MACE-MPA-0 (machine-learned potential) predicts that Y2Sc2In2O (I4/mmm) has a C44 of 31.13 GPa and an isotropic Poisson ratio (VRH) of 0.247. PET-MAD-S 1.6 (machine-learned potential) predicts that Cd4Zn4S3Se5 (P3m1) has a C44 of 16.61 GPa and an isotropic Poisson ratio (VRH) of 0.342. MACE-MPA-0 (machine-learned potential) predicts that Co2PtAl3 (P4/mmm) (remark: doubtful: it relaxed to a cell whose proportions differ from the given one's by over 8%) has a C44 of 108.0 GPa, an isotropic Poisson ratio (VRH) of 0.336, a longitudinal wave speed cL in a polycrystal of 5.766 km s⁻¹, a vt (polycrystal) of 2.863 km s⁻¹ and a θD^el of 411.6 K. PET-MAD-S 1.6 (machine-learned potential) predicts that Ti4C2SbP (P-6m2) has a C44 of 104.6 GPa, an isotropic Poisson ratio (VRH) of 0.227, a longitudinal wave speed cL in a polycrystal of 7.046 km s⁻¹, a vt (polycrystal) of 4.186 km s⁻¹ and a θD^el of 576.8 K. MACE-MPA-0 (machine-learned potential) predicts that Ti2WNi (P4/mmm) has a C44 of 44.29 GPa, an isotropic Poisson ratio (VRH) of 0.355, a longitudinal wave speed cL in a polycrystal of 4.798 km s⁻¹, a vt (polycrystal) of 2.274 km s⁻¹ and a θD^el of 309.8 K. PET-OMat-S (machine-learned potential) predicts that Ti2Pd2GaBi (I-42d) has a C44 of 51.74 GPa, an isotropic Poisson ratio (VRH) of 0.321, a longitudinal wave speed cL in a polycrystal of 4.513 km s⁻¹, a vt (polycrystal) of 2.316 km s⁻¹ and a θD^el of 286.6 K. PET-MAD-S 1.6 (machine-learned potential) predicts that Y8C3N (R-3m) has a C44 of 10.95 GPa, an isotropic Poisson ratio (VRH) of 0.286, a longitudinal wave speed cL in a polycrystal of 4.345 km s⁻¹, a vt (polycrystal) of 2.379 km s⁻¹ and a θD^el of 278.6 K. PET-OMat-S (machine-learned potential) gives In8NAs7 (R3) a C44 of 24.06 GPa, a highest Γ-point phonon frequency of the simulation cell of 417.5 cm^-1, an isotropic Poisson ratio (VRH) of 0.292, an empirically predicted hardness HV of 3.636 GPa, a longitudinal wave speed cL in a polycrystal of 3.692 km s⁻¹ and a vt (polycrystal) of 2.000 km s⁻¹. PET-MAD-S 1.6 (machine-learned potential) predicts that SrCu3 (R-3m) has a C44 of 11.85 GPa and an isotropic Poisson ratio (VRH) of 0.305. DFT (PBEsol) gives Mn2Rh6B (Fm-3m) a C44 of 110.9 GPa, a largest atomic spin magnetic moment of 3.541 μ_B, an isotropic Poisson ratio (VRH) of 0.303, a longitudinal wave speed cL in a polycrystal of 5.963 km s⁻¹, a vt (polycrystal) of 3.170 km s⁻¹ and a θD^el of 449.3 K. PET-MAD-S 1.6 (machine-learned potential) gives Al2S3 (R-3c) a C44 of 51.40 GPa, an isotropic Poisson ratio (VRH) of 0.274, a longitudinal wave speed cL in a polycrystal of 7.986 km s⁻¹, a vt (polycrystal) of 4.454 km s⁻¹ and a θD^el of 571.0 K. PET-MAD-S 1.6+D3(BJ) (machine-learned potential) gives InGaSTe (R3m) a C44 of 10.33 GPa and an isotropic Poisson ratio (VRH) of 0.263. MACE-MPA-0 (machine-learned potential) predicts that Pd3Te (I-4) has a C44 of 11.22 GPa, an isotropic Poisson ratio (VRH) of 0.454, a longitudinal wave speed cL in a polycrystal of 3.615 km s⁻¹, a vt (polycrystal) of 1.051 km s⁻¹ and a θD^el of 137.0 K. MACE-MPA-0 (machine-learned potential) predicts that Fe2Rh3Cu (P-3m1) has a C44 of 54.64 GPa, an isotropic Poisson ratio (VRH) of 0.352, a longitudinal wave speed cL in a polycrystal of 5.274 km s⁻¹, a vt (polycrystal) of 2.519 km s⁻¹ and a θD^el of 354.4 K. PET-OMat-S (machine-learned potential) predicts that YNi2Al2 (I4/mmm) has a C44 of 33.26 GPa, an isotropic Poisson ratio (VRH) of 0.371, a longitudinal wave speed cL in a polycrystal of 5.226 km s⁻¹, a vt (polycrystal) of 2.364 km s⁻¹ and a θD^el of 312.1 K. HSE06 hybrid DFT gives Ga2SiTe (I-42d) a C44 of 43.94 GPa, an isotropic Poisson ratio (VRH) of 0.243, a longitudinal wave speed cL in a polycrystal of 4.696 km s⁻¹, a vt (polycrystal) of 2.737 km s⁻¹ and a θD^el of 305.4 K. PET-OMAD-S (machine-learned potential) gives RuRh4Pt7 (P-3m1) a C44 of 96.77 GPa and an isotropic Poisson ratio (VRH) of 0.323. PET-MAD-S 1.6+D3(BJ) (machine-learned potential) predicts that NaLi2AgI4 (I-42m) has a C44 of 2.12 GPa, an isotropic Poisson ratio (VRH) of 0.450, a longitudinal wave speed cL in a polycrystal of 2.272 km s⁻¹, a vt (polycrystal) of 0.686 km s⁻¹ and a θD^el of 71.35 K. PET-OMat-S (machine-learned potential) predicts that Co2AgSn4 (R-3m) has a C44 of 34.07 GPa, an isotropic Poisson ratio (VRH) of 0.322, a longitudinal wave speed cL in a polycrystal of 3.881 km s⁻¹, a vt (polycrystal) of 1.990 km s⁻¹ and a θD^el of 243.7 K. MACE-MPA-0 (machine-learned potential) predicts that VCu4Ru4 (I4/mmm) has a C44 of 109.3 GPa, a highest Γ-point phonon frequency of the simulation cell of 193.9 cm^-1, an isotropic Poisson ratio (VRH) of 0.353, a longitudinal wave speed cL in a polycrystal of 5.329 km s⁻¹, a vt (polycrystal) of 2.537 km s⁻¹ and a θD^el of 362.2 K. PET-OMAD-S (machine-learned potential) gives Ag3CuIn3 (P63/mmc) a C44 of 18.30 GPa, an isotropic Poisson ratio (VRH) of 0.407, a longitudinal wave speed cL in a polycrystal of 3.157 km s⁻¹, a vt (polycrystal) of 1.249 km s⁻¹ and a θD^el of 157.6 K. PET-MAD-S 1.6 (machine-learned potential) gives Zr2S (P-3m1) a C44 of 72.84 GPa, an isotropic Poisson ratio (VRH) of 0.308, a longitudinal wave speed cL in a polycrystal of 5.987 km s⁻¹, a vt (polycrystal) of 3.152 km s⁻¹ and a θD^el of 384.5 K. MACE-MPA-0 (machine-learned potential) gives TaTiWMo5 (P42/mmc) a C44 of 74.59 GPa, a highest Γ-point phonon frequency of the simulation cell of 263.0 cm^-1, a TaW2Mo5–TaTi2Mo5 mixing energy (P42/mmc endmembers as reference) of -33.77 meV/atom, an isotropic Poisson ratio (VRH) of 0.340, a longitudinal wave speed cL in a polycrystal of 5.964 km s⁻¹ and a vt (polycrystal) of 2.937 km s⁻¹. DFT (PBEsol) predicts that La2PtN2 (I4/mmm) has a C44 of 40.01 GPa, an isotropic Poisson ratio (VRH) of 0.306, a longitudinal wave speed cL in a polycrystal of 4.647 km s⁻¹, a vt (polycrystal) of 2.456 km s⁻¹ and a θD^el of 315.9 K. MACE-MPA-0 (machine-learned potential) gives Sr6Sb3O2 (I4/mmm) a C44 of 21.97 GPa, an isotropic Poisson ratio (VRH) of 0.221, a longitudinal wave speed cL in a polycrystal of 3.880 km s⁻¹, a vt (polycrystal) of 2.322 km s⁻¹ and a θD^el of 244.1 K. PET-OMat-S (machine-learned potential) predicts that MgHfAs2 (R-3m) has a C44 of 43.47 GPa, an isotropic Poisson ratio (VRH) of 0.258, a longitudinal wave speed cL in a polycrystal of 4.433 km s⁻¹, a vt (polycrystal) of 2.533 km s⁻¹ and a θD^el of 304.5 K. SevenNet-l3i5 (machine-learned potential) predicts that MnFe2Co9 (P4/mmm) has a C44 of 129.5 GPa and an isotropic Poisson ratio (VRH) of 0.329. SevenNet-0 (machine-learned potential) gives SrMgLaIn (P4mm) a C44 of 15.44 GPa, an isotropic Poisson ratio (VRH) of 0.356, a longitudinal wave speed cL in a polycrystal of 3.171 km s⁻¹, a vt (polycrystal) of 1.498 km s⁻¹ and a θD^el of 156.7 K. MACE-MPA-0 (machine-learned potential) predicts that Sr3Zn2Ga (P-3m1) has a C44 of 19.83 GPa, a highest Γ-point phonon frequency of the simulation cell of 117.8 cm^-1, an isotropic Poisson ratio (VRH) of 0.201, a longitudinal wave speed cL in a polycrystal of 3.648 km s⁻¹, a vt (polycrystal) of 2.231 km s⁻¹ and a θD^el of 235.4 K. SevenNet-l3i5 (machine-learned potential) predicts that InGa4As5 (I-4m2) has a C44 of 33.76 GPa, an isotropic Poisson ratio (VRH) of 0.289, an empirically predicted hardness HV of 4.230 GPa, a longitudinal wave speed cL in a polycrystal of 4.296 km s⁻¹, a vt (polycrystal) of 2.340 km s⁻¹ and a θD^el of 266.0 K. PET-OMAD-S (machine-learned potential) predicts that Pd2InGa (P63/mmc) has a C44 of 51.32 GPa, an isotropic Poisson ratio (VRH) of 0.343, a longitudinal wave speed cL in a polycrystal of 4.355 km s⁻¹, a vt (polycrystal) of 2.130 km s⁻¹ and a θD^el of 278.3 K. PET-OMat-S+D3(BJ) (machine-learned potential) predicts that YScVAsO8 (I-4m2) has a C44 of 47.68 GPa, a highest Γ-point phonon frequency of the simulation cell of 910.5 cm^-1, an Y2VAsO8–Sc2VAsO8 mixing energy (I-4m2 endmembers as reference) of 27.53 meV/atom, an isotropic Poisson ratio (VRH) of 0.331, a longitudinal wave speed cL in a polycrystal of 6.997 km s⁻¹ and a vt (polycrystal) of 3.516 km s⁻¹.